DFT results

When an O vacancy plus S close to the interface between amorphous Al2O3 and β-phase Ga2O3(-201) (a-Al2O3 side of interface 1, d = 1.1 Å) is calculated with HISS (remark: one site in one model; a metastable level in HSE06; the passivant doesn't stay bonded at the defect; includes a wider rearrangement of the stack; its depth differs with its charge; the same calculation in HSE06 missed its lab check), the ε(+6/+5) − E_VBM(β-Ga2O3) is 3.69 eV.
When a near-interfacial V_O center in the SiO2 (amorphous)/β-Ga2O3(-201) stack (site 0.9 Å inside β-Ga2O3, measured from interface 2, coordinated by 3 Ga) is calculated with TASK (remark: one site in one model; a metastable level in HSE06; not converged with the cell's size; the same calculation in HSE06 missed its lab check), the ε(+2/+1) − E_VBM(β-Ga2O3) is 2.15 eV.